r²SCAN with HSE06 band edges run on Al1 As1, Mo interstitial (Mo_i), in the growth that favours it most, with chemical potentials relative to the elements of -0.12 eV for Mo (remark: a lower state may be missing; the defect may not keep this charge in a larger cell; not checked against measurements) finished: formation energy with Fermi level at valence band top (charge -1) = 5.82 eV
r²SCAN with HSE06 band edges run on rutile SnO2, Ru interstitial (Ru_i), in the growth that favours it most, with chemical potentials relative to the elements of 0 eV for Ru (remark: a lower state may be missing; an unsure finite-size correction; not checked against measurements) finished: formation energy with Fermi level at valence band top (charge +4) = -3.74 eV, formation energy with Fermi level at valence band top (charge +3) = -2.82 eV, formation energy with Fermi level in mid gap = 1.45 eV
r²SCAN with HSE06 band edges run on O1 Zn1, Pd interstitial (Pd_i), in the growth that favours it most, with chemical potentials relative to the elements of 0 eV for Pd (remark: a lower state may be missing; an unsure finite-size correction; not checked against measurements) finished: formation energy with Fermi level at valence band top (charge +3) = 1.15 eV
r²SCAN with HSE06 band edges run on alpha-Ga2O3, C interstitial (C_i), in the growth that favours it most, with chemical potentials relative to the elements of 0 eV for C (remark: a lower state may be missing; not checked against measurements) finished: formation energy with Fermi level at valence band top (charge +2) = -1.30 eV, formation energy with Fermi level at valence band top (charge 0) = 6.77 eV, formation energy with Fermi level at valence band top (charge -1) = 10.79 eV, formation energy with Fermi level at valence band top (charge -2) = 15.39 eV
r²SCAN+rVV10 with HSE06 band edges run on In1 Sb1, Cl interstitial (Cl_i), in the growth that favours it most, with chemical potentials relative to the elements of -1.81 eV for Cl (remark: an unsure finite-size correction; a lower state may be missing; not checked against measurements) finished: formation energy with Fermi level at valence band top (charge +1) = 1.47 eV, formation energy with Fermi level at valence band top (charge -1) = 2.56 eV, formation energy with Fermi level in mid gap = 1.65 eV
r²SCAN with HSE06 band edges run on baddeleyite-type HfO2, F interstitial (F_i), in the growth that favours it most, with chemical potentials relative to the elements of -2.79 eV for F (remark: a lower state may be missing; not checked against measurements) finished: formation energy with Fermi level at valence band top (charge 0) = 3.08 eV, formation energy with Fermi level at valence band top (charge -1) = 4.09 eV, formation energy with Fermi level in mid gap = 1.25 eV
r²SCAN with HSE06 band edges run on ordered Hf0.5Zr0.5O2 (No. 4), C replacing Hf (C_Hf), an ordered alloy, in the growth that favours it most, with chemical potentials relative to the elements of -1.89 eV for C and -9.21 eV for Hf (remark: not checked against measurements) finished: formation energy with Fermi level at valence band top (charge +4) = -0.76 eV, formation energy with Fermi level at valence band top (charge +3) = -0.27 eV, formation energy with Fermi level at valence band top (charge +2) = 0.40 eV, formation energy with Fermi level at valence band top (charge 0) = 2.03 eV, formation energy with Fermi level at valence band top (charge -1) = 6.65 eV, formation energy with Fermi level at valence band top (charge -2) = 10.24 eV
r²SCAN with HSE06 band edges run on Ga1 In1 O4 Zn1 (No. 160), Ti replacing Ga (Ti_Ga), in the growth that favours it most, with chemical potentials relative to the elements of -3.92 eV for Ti and -0.8 eV for Ga (remark: not checked against measurements) finished: formation energy with Fermi level at valence band top (charge +1) = -2.67 eV, formation energy with Fermi level in mid gap = -1.15 eV
HSE06 run on hexagonal La2O3 (P-3m1), interstitial C, with the pure elements as reservoirs (remark: a lower state may be missing; not checked against measurements) finished: formation energy with Fermi level at valence band top (charge -2) = 11.97 eV
r²SCAN+rVV10 with HSE06 band edges run on tetragonal SnO, Cr replacing Sn (Cr_Sn), in the growth that favours it most, with chemical potentials relative to the elements of -1.87 eV for Cr and 0 eV for Sn (remark: an unsure finite-size correction; not checked against measurements) finished: formation energy with Fermi level at valence band top (charge 0) = 1.43 eV, formation energy with Fermi level in mid gap = 1.43 eV
r²SCAN+rVV10 with HSE06 band edges run on h-BN (No. 194), Si replacing N (Si_N), in the growth that favours it most, with chemical potentials relative to the elements of 0 eV for Si and -2.75 eV for N (remark: not converged with the cell's size; an unsure finite-size correction; not checked against measurements) finished: formation energy with Fermi level at valence band top (charge +3) = 3.66 eV, formation energy with Fermi level at valence band top (charge +2) = 4.12 eV
r²SCAN with HSE06 band edges run on zinc-blende CdS (No. 216), Co replacing Cd (Co_Cd), in the growth that favours it most, with chemical potentials relative to the elements of 0 eV for Co and -0.56 eV for Cd (remark: not checked against measurements) finished: formation energy with Fermi level at valence band top (charge +1) = 0.01 eV, formation energy with Fermi level at valence band top (charge 0) = 0.25 eV, formation energy with Fermi level at valence band top (charge -1) = 2.81 eV, formation energy with Fermi level in mid gap = 0.25 eV
r²SCAN with HSE06 band edges run on wurtzite AlN (P63mc), Pd on Al's site, in the growth that favours it most, with chemical potentials relative to the elements of -0.13 eV for Pd and -2.23 eV for Al (remark: an unsure finite-size correction; not checked against measurements) finished: formation energy with Fermi level at valence band top (charge -3) = 16.24 eV
r²SCAN with HSE06 band edges run on YAG (Y3Al5O12) (No. 230), Hf replacing Al (Hf_Al), on the 16a site with 6 O neighbours at a mean 1.92 Å, in the growth that favours it most, with chemical potentials relative to the elements of -0.76 eV for Hf and -0.39 eV for Al (remark: not checked against measurements) finished: formation energy with Fermi level at valence band top (charge +1) = -4.22 eV, formation energy with Fermi level in mid gap = -1.09 eV
r²SCAN with HSE06 band edges run on low quartz (SiO2), P replacing O (P_O), in the growth that favours it most, with chemical potentials relative to the elements of -0.11 eV for P and -4.41 eV for O (remark: not converged with the cell's size; not checked against measurements) finished: formation energy with Fermi level at valence band top (charge +1) = 0.43 eV, formation energy with Fermi level at valence band top (charge 0) = 2.54 eV, formation energy with Fermi level at valence band top (charge -1) = 7.51 eV, formation energy with Fermi level in mid gap = 2.54 eV
r²SCAN with HSE06 band edges run on ordered Sc0.125Al0.875N (No. 8), Cr replacing Sc (Cr_Sc), an ordered alloy, in the growth that favours it most, with chemical potentials relative to the elements of 0 eV for Cr and -2.56 eV for Sc (remark: the host itself is unstable; the chemical potentials are unsure; not checked against measurements) finished: formation energy with Fermi level at valence band top (charge +2) = -3.59 eV, formation energy with Fermi level at valence band top (charge +1) = -2.69 eV, formation energy with Fermi level at valence band top (charge 0) = 0.48 eV, formation energy with Fermi level at valence band top (charge -1) = 4.61 eV, formation energy with Fermi level at valence band top (charge -2) = 9.77 eV, formation energy with Fermi level in mid gap = -0.02 eV